formula	space group	case	theory	computed band gap [eV]	lab value
ordered In₀.₇₅Ga₀.₂₅Se	#156	-2% [11̄00] uniaxial strain	PBEsol+D3(BJ)	0.39	-
Al2TaNbO8	C2/m	on the lattice of V2TaNbO8	DFT (PBE)	1.60	-
willemite-II Si₃N₄	-	-1.5% equibiaxial strain in (001), other strain components zero	DFT (PBEsol)	3.97	unstrained Si3N4 (amorphous): band gap = 5.0 eV (approximate value)
Mn₂Co₂N	#65	+1.5% [100] uniaxial strain	DFT (PBEsol)	0.00	-
ordered Ga₀.₅Al₀.₅N	#123	-2% [001] uniaxial strain	PW91	0.90	-
KLuHf₂O₆	#38	P = 15 GPa	B3LYP	6.18	-
TiO₂	#62	-	r2SCAN meta-GGA	3.60	TiO2 (TiO2(B)): band gap = 3.0 eV (n-type)
SnSi₂Ge₃	#8	Cm configuration	LAK	0.50	-
PdFe₃	#225	-	DFT (PBE)	0.00	-
In₃GaSe₃S	#156	-4.5% equibiaxial strain in (0001)	PBE+D3(BJ)	1.28	-
HfSn₂SiO₈	#35	-	HSE06@PBE	3.83	-
Ge2BiSbS5	Cm	-0.5% uniaxial strain along [001]	HSE06@PBE	0.67	-